Computed values

We ran LAK on r²SCAN geometries on a Ga atom (bonded to 4 O; 3.62 Å from the defect) at an O vacancy holding one H (charge +1; as H on metal; the missing O was bonded to 4 In; nearest metals In at 2.2 Å, In at 2.2 Å, In at 2.5 Å, In at 2.6 Å and Ga at 3.6 Å) in amorphous In-Ga mixed oxide with a molar In-to-Ga ratio of 2:1 (remark: such values missed their lab check; a learned potential made the glass) and found that its ⁷¹Ga NMR quadrupolar coupling parameter C_Q is 21.1 MHz. We ran binary-encounter-Bethe (BEB) theory on G0W0 levels//ωB97X-D3(BJ) on gaseous SnCl(OH) (name: chloro(hydroxo)tin) (remark: not checked against measurements) and found that its electron-impact ionisation rate coefficient for Maxwellian electrons at kT = 2 eV is 2.6e-16 m³/s, its electron-impact ionisation rate coefficient for Maxwellian electrons at kT = 3 eV is 2.2e-15 m³/s, its electron-impact ionisation rate coefficient for Maxwellian electrons at kT = 5 eV is 1.4e-14 m³/s and its electron-impact ionisation rate coefficient for Maxwellian electrons at kT = 10 eV is 7.1e-14 m³/s. When the fcc Cu Σ13 (510)[001] symmetric tilt GB with H at the boundary (interstitial, 1.02 solute atoms/nm²) is calculated with PBEsol + Landauer transport (remark: the same calculation in r2SCAN missed its lab check on pure metals' clean boundaries; may not be converged), the solute-induced increase in specific grain boundary resistance is 0.022 fΩ m², the RA product is 0.134 fΩ m², the mean electron reflection probability is 13.2 % and the ballistic Landauer conductance per unit area is 0.9837 ×10¹⁵ S/m². When a chlorine–vacancy defect pair (Cl_O–V_O) in monoclinic ZrO2 (P2_1/c, no. 14) (charge 0, spin 1/2, on the O site with 3 Zr at a mean 2.09 Å and the O site with 3 Zr at a mean 2.09 Å, about C1 symmetry, nucleus: Zr with 6 O at 2.03 to 2.32 Å, 4.01 Å from the atom with the most spin) is calculated with r²SCAN on HSE06 geometries (remark: not checked against measurements; the sign means little, as η is near 1), the ⁹¹Zr quadrupole coupling constant CQ is -42.2 MHz. When Si2Cl6 adsorbate on Ni/Si-terminated NiSi(111) with a preadsorbed dmap density of 1.9 nm⁻² (1.54 nm² cell, dmap: 1-dimethylamino-2-propoxide) is calculated with r²SCAN+rVV10//rev-vdW-DF2 (remark: the same calculation in rev-vdW-DF2 missed its lab check on clean surfaces; the layer has a lower arrangement that the search missed), the adsorption energy ΔE_ads (exothermic negative) is -0.58 eV. When a gain peak (mostly the C-H stretch of CH3 bonded to N; the 3rd highest in wavenumber of 4 such) in the infrared difference spectrum (after less before, reacting groups only, field normal to the surface, 20 cm-1 line width) of the step Ta(NMe2)5 → Ta(NMe2)4* + NMe2* on bare Ru(0001) (1.0 nm² cell) is calculated with r²SCAN+rVV10 (remark: such values missed their lab check in r2SCAN+rVV10; the product may have lower forms), the harmonic wavenumber is 2979 1/cm. We ran r²SCAN on HSE06 geometries on a bismuth-for-yttrium substitution in cubic Y2O3 (charge -3, spin 1/2, on the Y site with 6 O at a mean 2.28 Å, about C1 symmetry, nucleus: O with 3 Y at 2.13 to 2.37 Å and 1 Bi at 2.41 Å, 2.41 Å from the atom with the most spin) (remark: this charge is never the stable one) and found that its nuclear quadrupole coupling constant of ¹⁷O is -2.64 MHz and its Voronoi spin population of the atom is 0.078 electrons. We ran rev-vdW-DF2 on H-H bond scission in adsorbed H2 to give 2 H* on Mo(110) precovered by 6.2 I nm⁻² (simulation cell of 1.12 nm² in the surface plane) (remark: not checked against measurements) and found that its reaction energy at infinite separation of the adsorbed species is -1.02 eV. When a silicon–titanium defect pair (Si_Hf–Ti_Hf) in hafnon (HfSiO4) (charge +1, spin 1/2, about C1 symmetry, nucleus: Si with 5 O at 1.72 to 1.85 Å and 1 Si at 2.53 Å, part of the defect, 3.05 Å from the atom with the most spin) is calculated with HSE06, the Voronoi spin population of the atom is -0.002 electrons and the PAW-sphere p spin population of the atom is -0.001 electrons. When the reaction B-N + CH3OH → B-OCH3 + H-N of one molecule with one B-N bond in amorphous SiBCN with 8% H (modelled as Si28B24N54C8H10) (at one 1.46 Å bond picked for a low transition state, with the attacked B bonded to 2 N and 1 C, and the leaving N to 1 B and 2 Si at angles of 109° and 114° to the bond) is calculated with rev-vdW-DF2 on r²SCAN+rVV10 geometries (remark: not checked against measurements; the glass is a bond-switching model; this glass's gap and easiest reactions may be those of defects), the encounter complex energy relative to the infinitely separated molecule and glass is -0.72 eV. When Ga_Si near the Si3N4/GaN polar-face interfaces (5.0 Å into the amorphous Si3N4 from interface 2, the N face, (000-1), of GaN against Si3N4, at a site bonded to 4 N) is calculated with HSE06 (remark: one site in one model), the total spin magnetic moment (q = 0) is 1 μ_B, the distance from the Ga atom to its nearest bonded neighbor, N, in the 0 charge state is 1.896 Å, the net atomic charge on the Ga atom from IAO population analysis, charge state 0 is 0.93 e and the largest Hirshfeld atomic magnetic moment, on N, in charge state 0 is 0.54 μ_B. We ran PBEsol on cubic zinc-blende GaN with 4.17% of the cations substituted by Mg and 2.08% by Ta (cell and ions relaxed to zero stress, single Ga45Mg2TaN48 SQS cell) (remark: the same calculation in HSE06 missed its lab check) and found that its computed VBM–CBM gap (counting any defect levels) is 1.4 eV. When MgZnO2:Ce (space group Pmc2₁) with Ce substituting 6.25% of Zn, [Ce_Zn] = 1.3×10²¹ cm⁻³ (ordered alloy, periodic dopants in charge state q = 0, undoped lattice parameters from r2SCAN, w/o SOC) is calculated with LAK on r²SCAN geometries (remark: not checked against measurements), the EV(doped) − EV(undoped) with the host cores aligned is -0.039 eV, the spectral weight retained by the valence band edge is 89 %, the cerium character of the valence band edge is 0.0 %, the minority-spin VBM minus majority-spin VBM is 0.000 eV, the ΔE_CBM (doped minus undoped, host cores aligned) is 0.046 eV and the retained spectral weight at the conduction band minimum (CBM) is 89 %. We ran PBE0-D3(BJ)//ωB97X-D3(BJ) on gaseous SbCl2(NHtBu) (name: (tert-butylamido)dichloroantimony) (remark: not checked against measurements) and found that its IE_v is 8.87 eV, its electron affinity E(optimized neutral) − E(optimized anion) is 1.48 eV and its negative-ion vertical detachment energy is 2.79 eV. We ran r²SCAN+rVV10 on the reaction Si-O + HBr → Si-Br + H-O of one molecule with one Si-O bond in SiO2 glass of ordinary density modelled by the bond-switching method (site selected for a low-lying product state, Si–O distance 1.63 Å, first shell of 4 O for the attacked Si and 2 Si for the leaving O, Si–O–Si = 133°) (remark: not checked against measurements; the glass is a bond-switching model) and found that its encounter complex energy relative to the infinitely separated molecule and glass is -0.48 eV. We ran LAK on r²SCAN geometries on an O atom (bonded to 1 Ga and 2 Zn; 3.29 Å from the defect) at an O vacancy holding one H (charge -1; as H on metal; the missing O was bonded to 4 Zn; nearest metals Zn at 1.7 Å, Zn at 2.0 Å, Zn at 2.3 Å, Zn at 2.7 Å and Zn at 3.3 Å) in amorphous Ga-Zn mixed oxide with a molar Ga-to-Zn ratio of 1:2 (remark: such values missed their lab check; a learned potential made the glass; it may ionize in a larger cell; metals trap two of the electrons, and in HSE06 such forms are almost never as stable as charge +1; includes a lasting rearrangement of the glass) and found that its ¹⁷O quadrupolar coupling constant C_Q is 4.73 MHz.